First-principles data

Within DFT (PBEsol), neutral V_Zn (next to 4 Te) in monoclinic HgZn4STe4 (Cm) (30-atom cell, from the pure elements) (remark: doubtful) is found to have a formation energy of 2.12 eV. A (10-10)-oriented surface of trigonal KRhSe2 (P-3m1) (6.6 Å film) was studied in DFT (PBEsol), where its surface energy equals 0.58 J/m2. hexagonal Sc2ZnAl3 (P6_3/mmc) was studied in SG4, where its density of states within about 0.4 eV of the Fermi level equals 0.691 states/eV per atom. Within AM05, a neutral Pd vacancy (site 2 of 3) in Ca2Pd4Ga3Sb (P-4m2) (30-atom cell) is found to have a density of states within about 0.4 eV of the Fermi level of 0.436 states/eV per atom. Within HSE06 hybrid DFT, a (010)-oriented surface of orthorhombic MgCdZn3Te5 (Imm2) (8.8 Å film) is found to have a mean distance to the nearest neighbour of 2.662 Å, a distance between the film's outermost nuclei of 7.365 Å and a shortest distance between two atoms of 2.604 Å. tetragonal LaNiRuGe2 (I-4m2) was studied in HSE06 hybrid DFT, where its density of states within about 0.2 eV of the Fermi level equals 0.293 states/eV per atom. Within r2SCAN meta-GGA, a (100)-oriented surface of monoclinic NbAs2 (C2/m) (12.2 Å film) is found to have a surface energy of 1.55 J/m2. A sheet of epsilon-InSe (P-6m2) (2 layers) was studied in PBEsol+D3(BJ), where its mean electron effective mass equals 0.15 m_e. Hf_Cr in trigonal Ta2CrC3 (P-3m1) (1 in 8) was studied in PBEsol+DMFT, where its largest lasting moment of a d shell in the paramagnet equals 1.734 μB and its largest instantaneous moment of a d shell equals 2.456 μB. cubic Ti4CoIr3As4 (P-43m) was studied in SevenNet-l3i5+D3(BJ) (machine-learned potential), where its bulk modulus equals 154 GPa. Within DFT-LDA, Tl_Si (site 1 of 2) in orthorhombic B3Si (Imma) (1 in 16) (remark: doubtful: it includes the strain energy of another functional's geometry) is found to have a substitution energy of 2.87 eV. Within DFT (PBEsol), a neutral In vacancy (site 2 of 4) in In2AlN3 (Cm) (36-atom cell) is found to have a calculated widest gap near the Fermi level of 0.241 eV and a calculated gap between filled and empty levels of 0.000 eV.